Simulation summary

With DFT-PBEsol, we obtain for SrZnF5 in C2/c (remark: doubtful: the average over energy may be far from the value at the Fermi level itself, and can even change the other way) a D(E) averaged from about 0.4 eV below to about 0.4 eV above EF of 0.767 states/eV per atom.